TiSi2 (Cmcm), interstitial Os by r2SCAN (remark: not checked against measurements) => Os defect formation energy (reference: elemental bulk Os) 1.48 eV
TaB2 (tantalum boride) (No. 191), Ge in an interstitial position by r2SCAN (remark: not checked against measurements; the ideal crystal is unstable in this method; it pushes an atom of B off its site) => Ge defect formation energy (reference: elemental bulk Ge) 9.86 eV
an extra Ir atom in amorphous CaMgSi2O6, charge 0, mean over cells' lowest sites by r2SCAN (remark: not checked against measurements; a learned potential made the glass) => solution energy with respect to elemental bulk Ir 3.79 eV, solution energy with a gas-phase Ir atom as reference -3.32 eV
Ta2C (tantalum carbide) (No. 164), Au-on-Ta substitution by PBEsol on r2SCAN geometries (remark: not checked against measurements) => solution energy of Au relative to bulk Au and bulk Ta 3.43 eV
Y2Si2O7 (amorphous), one H2O molecule, at one cell's lowest site, centred 2.55 Å from the nearest atom of the undisturbed glass, closest contact H to O 1.66 Å by PBE0-D3(BJ) on r2SCAN+rVV10 geometries (remark: not checked against measurements; a learned potential made the glass; for the intact gas, which may also react with the glass) => ΔE_sol (free gas → dissolved state, negative if exothermic) -1.12 eV
MgAl2O4 (amorphous), one H2O molecule, at one cell's lowest site, centred 2.03 Å from the nearest atom of the undisturbed glass, closest contact H to O 1.47 Å by r2SCAN+rVV10 (remark: not checked against measurements; a learned potential made the glass; bonds of the glass change; for the intact gas, which may also react with the glass) => ΔE_sol (free gas → dissolved state, negative if exothermic) -0.63 eV, ΔZPE of dissolution 0.14 eV
an extra Re atom in amorphous Ti37Al27C36, relaxed from the largest voids, mean over sites by RPBE on r2SCAN geometries (remark: not checked against measurements; a learned potential made the glass; an estimate, as the glass settled further at some sites) => solution energy with respect to elemental bulk Re 0.18 eV
TaC (Fm-3m), Sb on C's site, rich limits set by the pure elements or spontaneous vacancies, ignoring other compounds by optB86b-vdW on r2SCAN geometries (remark: not checked against measurements; may not be converged with the cell's size) => heat of solution of bulk antimony at the Ta-rich limit 7.62 eV, heat of solution of bulk antimony at the C-rich limit 8.22 eV